First-principles data

ωB97X-D3(BJ) run on gaseous PCl2(hmds)⁻, doublet, anion of: (bis(trimethylsilyl)amino)dichlorophosphine finished: shortest P-Cl distance (center to ligand) = 2.428 Å, longest P-Cl distance (center to ligand) = 2.440 Å, P-N distance = 1.692 Å, Cl-P-Cl angle = 174 degrees, Cl-P-N angle = 93 degrees